DFT results

* Cs<sub>4</sub>TlPu<sub>3</sub>O<sub>12</sub> [C2/m]: r2SCAN shifted to the HSE06 gap n (λ = 589 nm, E nearly ⊥ ab) 2.35, refractive index n<sub>b</sub> at 589 nm 2.36, refractive index at 589 nm for light polarized at 8° to a 2.48
* AlTe [C2/m]: r2SCAN+rVV10 electric field gradient V<sub>zz</sub> at Al -3.45 ×10²¹ V/m², aluminum electric field gradient (EFG) asymmetry parameter 0.03, Al quadrupolar coupling magnitude 12.2 MHz, maximum aluminum nuclear quadrupole resonance (NQR) frequency 3.66 MHz, electric field gradient V<sub>zz</sub> at Te 6.24 ×10²¹ V/m², tellurium electric field gradient (EFG) asymmetry parameter 0.99
* Na<sub>2</sub>Ti(OH)<sub>6</sub> [R-3]: HSE06 calculated band gap 5.2 eV
* YAlB<sub>4</sub> [Pbam]: r²SCAN yttrium 4d occupation number per atom 2.1, DOS-weighted average of E − E<sub>F</sub> over occupied Y 4d states -4.29 eV, aluminum 3p occupation number per atom 1.5, DOS-weighted average of E − E<sub>F</sub> over occupied Al 3p states -6.75 eV, boron 2p occupation number per atom 2.6, DOS-weighted average of E − E<sub>F</sub> over occupied B 2p states -4.82 eV